compound	symmetry	method	result
La2GaP	Cmcm	r2SCAN+rVV10	resistivity–mean free path product along the worst axis 384 ×10⁻¹⁶ Ω m²
La5Pt4AuAl15	I4mm	DFT-r2SCAN	imaginary dielectric function ε2 (interband only) at 3 eV 13; imaginary dielectric function ε2 (interband only) at 5 eV 9.2
Ni3Au2In2	No. 166	DFT-r2SCAN	density of states at the Fermi level 0.55 per eV per atom
PaPuO6	I4/m	DFT-r2SCAN	average Bader volume of Pa 16.8 Å^3; average Bader volume of Pu 13.4 Å^3; average Bader volume of O 17.3 Å^3
Pd8InGe2	No. 12	DFT-r2SCAN	atomic volume 16.0 Å³/atom
La2Co4InGe3	No. 115	DFT-r2SCAN	Weiss constant θ -434 K
MnRhAl2	P4/mmm	DFT-r2SCAN	density of states at the Fermi level 0.36 per eV per atom
ScBr4	No. 12	DFT-HSE06	calculated smallest direct band-gap energy Eg,dir 3.08 eV; calculated fundamental gap including spin–orbit effects 3.00 eV